Computed values

1. baddeleyite-type hafnium dioxide, Nb_Hf–Ca_Hf center, charge -2, spin 1/2, about C1 symmetry, nucleus: Hf with 7 O at 2.04 to 2.24 Å, 3.59 Å from the atom with the most spin: PBEsol on HSE06 geometries net spin within the atom's Voronoi cell 0.003 electrons